Task: estimate the LAK ΔSCF on r2SCAN geometries result for a Zn atom (neighbours O at 1.88, 1.99, 2.03 and 2.08 Å; nearest metal Zn at 2.94 Å; 3.68 Å from the defect) at an O vacancy (charge +2; the missing O was bonded to 4 In; nearest metals In at 2.2 Å, In at 2.5 Å, In at 2.6 Å, In at 2.6 Å and Zn at 2.9 Å) in amorphous In-Zn oxide (In:Zn = 1:3) (remark: not checked against measurements; a learned potential made the glass; without the cell's charged background, about 0.2 eV higher per unit of positive charge).
Answer: core-level Zn 2p binding-energy shift (relative to its element's mean in the defect-free film) 0.06 eV